Calculated properties

crystal & system & functional & remark & min. principal electrode strain for lattice matching to the film (tensile > 0) [%] & algebraically larger principal strain of the electrode made commensurate with the film (compression negative) [%] \\
\hline
ferroelectric o-phase (Pca21) Hf₀.₅Zr₀.₅O₂ (001) layer between two grounded Ti-terminated TiN (111) contacts & 8 cation planes thick, ordered alloy, rock-salt TiN strained to fit the film, single domain, polarization counted from cubic fluorite & r²SCAN+rVV10 & not checked against measurements & 1.2 & 1.4 \\
shorted MIM capacitor with a wurtzite Al₀.₇₅Y₀.₂₅N(0001) dielectric and Mo(110) electrodes & 8 cation planes, ordered, zigzag minority-cation chains, bcc Mo matched to film, single domain & r²SCAN+rVV10 & not checked against measurements & -5.1 & 2.3 \\